Simulation summary

Crystal, Space group, System, Theory, Remark, Substitution energy [eV]
thortveitite-type In2Si2O7, -, "Au_In center, 1 in 6", r2SCAN meta-GGA, doubtful: two programs disagree under PBEsol, 6.10
MnP-type PdSi, -, "Pt_Pd center, 1 in 16", SevenNet-0 (machine-learned potential), doubtful: it relaxed to a cell whose proportions differ from the given one's by over 8%, -0.20
Ge2STe, Pmc21, "Ga substituting for Ge (next to 1 S), 1 in 16", HSE06 hybrid DFT, doubtful: it includes the strain energy of another functional's geometry, 0.02
1T-SiTe2, No. 164, "Cu_Si center, 1 in 9", r2SCAN+rVV10, -, 0.13
Ga3AlN4, No. 160, "C_N center (site 4 of 4), 1 in 16", SevenNet-0 (machine-learned potential), -, 3.52
Ta3Zn2N, No. 213, "C_N center, 1 in 4", r2SCAN+D3(BJ), -, 1.48
CaIrGa4, Pmma, "Hg substituting for Ga (next to 2 Ca, 8 Ga and 2 Ir), 1 in 16", r2SCAN+SOC, doubtful: it includes the strain energy of another functional's geometry, 0.46
In5Al3As8, No. 8, "Fe_Al center (site 2 of 3), 1 in 6", SevenNet-0 (machine-learned potential), -, 2.18